Computed values

[scalar-relativistic r2SCAN] an isolated pair of neutral N and Ag atoms, lowest electronic state found, relative to the separate atoms (remark: not checked against measurements): E_int at R = 0.45 Å = 916.0 eV, E_int at R = 0.5 Å = 680.3 eV, E_int at R = 0.6 Å = 373.3 eV, E_int at R = 0.7 Å = 208.1 eV, E_int at R = 0.8 Å = 120.3 eV, E_int at R = 0.9 Å = 71.87 eV
[HSE06 on r2SCAN geometries] a-In–Ga–Zn–O with cation ratio In:Ga:Zn = 1:1:4, Zn atom (neighbours O at 1.92, 1.93, 2.02 and 2.04 Å; nearest metal Ga at 2.88 Å; 2.36 Å from the defect) at interstitial H (charge 0; as H on metal; nearest metals Zn at 1.8 Å, Zn at 2.1 Å, Ga at 2.4 Å, Zn at 2.4 Å and Zn at 2.9 Å) (remark: a learned potential made the glass; the isotropic part lacks core polarization; this form is never the stable one in HSE06): isotropic HFCC of ⁶⁷Zn = -11.3 MHz, principal value of A(⁶⁷Zn) with the smallest magnitude = -10.7 MHz, principal ⁶⁷Zn hyperfine coupling constant of intermediate magnitude = -11.2 MHz, zinc-67 principal hyperfine parameter A of largest magnitude = -12.0 MHz
[optB88-vdW//rev-vdW-DF2] PF3 overlayer on NiSi(111) with both Ni and Si exposed, supercell area of 1.16 nm² (remark: not checked against measurements; the surface itself rearranges; at best metastable in rev-vdW-DF2; a forced packing, past saturation): mean energy of adsorption per adsorbed species at 6.0 nm⁻² (more negative = stronger binding, zero = unbound) = -0.31 eV
[HISS] regular O atom near the interface of amorphous Al2O3 on ZnO(11-20), 0.8 Å into the amorphous Al2O3 from interface 2, total charge +1, reaction: O-H → H on another O, sought towards the channel's middle (remark: one path at one site in one model; the products have a lower arrangement; not checked against measurements): backward barrier = 1.07 eV, reaction energy = 0.29 eV
[DFT-r2SCAN] a-In–Ga–Zn–O with cation ratio In:Ga:Zn = 2:1:1, Ga atom (neighbours O at 1.84, 1.86 and 1.92 Å; nearest metal In at 3.00 Å; 1.65 Å from the defect) with the most spin in its sphere at an O vacancy (charge +1; the missing O was bonded to 1 In, 1 Ga and 1 Zn; nearest metals Ga at 1.6 Å, In at 2.3 Å, Zn at 2.6 Å, Ga at 3.4 Å and Zn at 3.5 Å) (remark: a learned potential made the glass; this form is never the stable one in HSE06): site-projected s spin magnetisation (PAW sphere) = 0.096 electrons, p component of the local spin magnetization in the PAW sphere = 0.114 electrons, d-orbital spin population in the atom's PAW sphere = 0.003 electrons
[HSE06 on r2SCAN+rVV10 geometries] Al_Hf–V_O pair at the 180° domain wall lying in the (010) plane of the polar o-phase (Pca2₁) of HfO2, tetragonal distortion in antiphase across a Pbca-like boundary, polar layers not offset, net charge +1, pair at nonpolar parent coordinates (0, 0, 0) and (-0.25, -0.25, -0.25), O site of coordination number 3, 53 Å² of boundary per pair (remark: not checked against measurements; the defect partly reverses its neighbours; the defect changes its form as the wall passes; a layer can be half reversed, so the wall's places are only nominal; uncorrected for its images' field, which can attract the wall): defect–domain-wall binding energy (positive = attractive) = -0.069 eV
[rev-vdW-DF2] layer of atomic N on the Ru(0001) surface, 10.5 at./nm² of N (remark: this method missed its lab check on pure metals; metastable, as a structure with two adatoms bonded lies lower): mean adsorption energy per N atom (N taken from gaseous NH3 minus 3/2 H2, negative if exothermic) = 0.45 eV
[DFT-r2SCAN] non-crystalline Ga-Zn oxide of metal composition Ga:Zn = 1:5, Zn atom (with a share of the trapped electrons; neighbours O at 1.97, 1.97 and 2.01 Å; nearest metal Zn at 2.51 Å; 5.08 Å from the defect) at an O vacancy holding one H (charge -1; as H on metal; the missing O was bonded to 4 Zn; nearest metals Zn at 1.8 Å, Zn at 1.8 Å, Zn at 2.2 Å, Zn at 2.7 Å and Zn at 3.3 Å) (remark: such values missed their lab check; a learned potential made the glass; metals trap two of the electrons, and in HSE06 such forms are almost never as stable as charge +1; the sign means little, as η is near 1): ⁶⁷Zn C_Q = 9.7 MHz, quadrupolar asymmetry parameter ηQ = 0.98
[r2SCAN with semicore states] non-crystalline In-Zn oxide of metal composition In:Zn = 5:1, O atom (bonded to 3 In and 1 Zn at 1.92 to 2.23 Å), pristine structure from quench run 2 (remark: such values missed their lab check; a learned potential made the glass): ¹⁷O quadrupolar coupling constant C_Q = -1.68 MHz
[rev-vdW-DF2] interstitial Ti inside the layer in free-standing monolayer 2H-WS2 (remark: the same atoms are lower as another defect; such values missed their lab check): donor level (1+/0) above Ev = 0.12 eV, donor level (1+/0) below Ec = 1.74 eV, (+1/0) charge transition level relative to the vacuum level = -5.81 eV, acceptor level (0/1−) above Ev = 1.34 eV, acceptor level (0/1−) below Ec = 0.52 eV, (0/-1) charge transition level relative to the vacuum level = -4.59 eV
[PBEsol ΔSCF on r2SCAN+rVV10 geometries] clean (-111)-oriented monoclinic HfO2 surface, surface O atom (bonded to 2 Hf, and to Hf of the adsorbate; level with the adsorbate-free surface's top heavy atom) beside the adsorbed product of the step Hf(NEtMe)4 → Hf(NEtMe)3* + NEtMe*, surface coverage 0.76 nm⁻² (remark: its lab check passed, but had no case like this; the product may have lower forms): O 1s core-electron binding energy (CEBE) from the adsorbate-free substrate's vacuum level on a scale anchored to one measured line = 535.56 eV, O 1s relative binding energy (substrate line set to zero) = -0.09 eV
[DFT-r2SCAN] an extra Y atom in hydrogenated amorphous silicon nitride (SiN:H) with 20% H, charge +1, mean over cells (remark: the glass is a bond-switching model): Bader charge of Y at the start of migration = 2.18 e, total magnetisation at the starting point of the migration path = 0 Bohr magnetons, shortest interatomic distance to Y in the initial state of migration = 2.27 angstrom, deformation energy of the glass, initial site of the hop = 6.19 eV
[RPBE] a-HfO2/a-InGaZnO4 interface with a nearby oxygen vacancy, 0.5 Å into the amorphous InGaZnO4 from interface 2, total charge 0, reaction: the O vacancy + H2 → 2 H on its cations (remark: one path at one site in one model; the H2 is bound to the site; not checked against measurements): backward barrier = 0.39 eV
[HSE06-D3(BJ)//r2SCAN+rVV10] AlN(0001) with θ(NH2) = 0.75 and θ(NH3) = 0.25 per top-layer Al atom, reaction N-H* + Ru(EtCp)(NC4H4) → N-Ru(EtCp)* + pyrrole (Ru(EtCp)(NC4H4) = (ethylcyclopentadienyl)(pyrrolyl)ruthenium), surface cell area 1.00 nm² (remark: r2SCAN+rVV10 missed its lab check on barriers; a higher saddle may lie on the way; other bonds change too; the polar slab has an unscreened field): activation barrier from the adsorbed state = 2.35 eV, ΔETS (vs. separated reactants) = 1.51 eV
[optB88-vdW//rev-vdW-DF2] MoO(NH2)Cl3* → MoOCl3* + NH2* on the Mo/N-terminated β-Mo2N(001) surface (remark: the same calculation in rev-vdW-DF2 missed its lab check): intrinsic activation energy of the surface step, from the adsorbed reactant = 0.85 eV
[LC-ωPBE-D3(BJ)/SMD//B3LYP-D4] aq. reaction producing SiHF(SiH3)(OSiH3) + H2O from SiHF(SiH3)2 + H2O2, pure water as a continuum only, non-dissociated solutes at 1 mol/L (remark: checked against only a few measurements): ΔG at 25 °C = -516.3 kJ mol⁻¹